Calculated properties

[SevenNet-0 (machine-learned potential)] 1T-CrTe2 (P-3m1), neutral Cr vacancy, 27-atom cell, Cr-rich (remark: doubtful: it includes the strain energy of another functional's geometry): formation enthalpy = 1.66 eV
[hybrid DFT (HSE06)] Au3Ag3Al2 (P-62m), (10-10) surface, 6.3 Å film (remark: doubtful): work function φ = 4.49 eV
[hybrid DFT (HSE06)] rhombohedral ordered MgSe₀.₅Te₀.₅ (#160), (112̄0) face, slab thickness = 19.7 Å: E_vac − E_VBM = 6.22 eV
[PBE0] cubic Ca₂Nb₂O₇ (#227), Cu_Nb, 1/8 substitution: calculated HOMO-LUMO gap = 0.586 eV